{"compound": "trigonal Cu₂ZnGaSi₂P₃S₃", "space_group": "P3₁", "system": "(112̄0) surface", "method": "DFT (r2SCAN)", "remark": "may be polar", "specific surface energy [J/m2]": 0.84}
{"compound": "rhombohedral AlSi₄C₄N", "space_group": "R3m", "system": "(112̄0) surface", "method": "DFT (r2SCAN)", "specific surface energy [J/m2]": 3.02}